Computed values

Q: What does r²SCAN+rVV10 give for a freestanding ZrO2 membrane with (101) faces and 8 cation layers, derived from the polar oIII polymorph (Pca2_1) (polarization along c, fluorine substituted for oxygen 2:1 on both surfaces, 3 O replaced per surface per 37 Å² cell) (remark: not checked against measurements; it may have no barrier to the lower form; only metastable)?
A: The polar displacement at the film center normalized to the bulk value (along the bulk polar direction) is 61 % and the mid-slab polar offset of cations from anions in the direction of the positive surface is 0.097 Å.